Calculated properties

Compound; Space group; System; Method; Result
LaCuSb; P-6m2; -; HSE; "DOS near E_F (about ±0.2 eV) 0.608 states/eV per atom; mean Fermi speed 4.036 10⁵ m/s; polycrystalline shear modulus in the Voigt-Reuss-Hill approximation 51.51 GPa; VRH-averaged elastic modulus E 125.9 GPa; Poisson's ratio from the Hill-averaged bulk and shear moduli 0.222; longitudinal sound velocity v_l (polycrystalline) 4.473 km s⁻¹"
SrAuGe3; I4mm; -; WC; DOS near E_F (about ±0.2 eV) 0.264 states/eV per atom
Co4HfNbSi4; Cmmm; -; GGA-PBEsol; DOS near E_F (about ±0.2 eV) 0.472 states/eV per atom
YPd2CuGa2; P-3m1; -; r2SCAN+SOC; DOS near E_F (about ±0.2 eV) 0.431 states/eV per atom
Sn4SiGe3; R3m; -; HSE; DOS near E_F (about ±0.2 eV) 0.051 states/eV per atom
Au2HgGeTe4; I-42m; -; HSE; DOS near E_F (about ±0.2 eV) 0.027 states/eV per atom
Hf3TaPd2; P4mm; on the lattice of Hf3ZrPd2; r2SCAN+rVV10; DOS near E_F (about ±0.2 eV) 0.639 states/eV per atom
zinc germanium arsenide; P-4m2; -; r²SCAN; "DOS near E_F (about ±0.2 eV) 0.034 states/eV per atom; relative energy vs. the I-42d polymorph 27.21 meV per atom"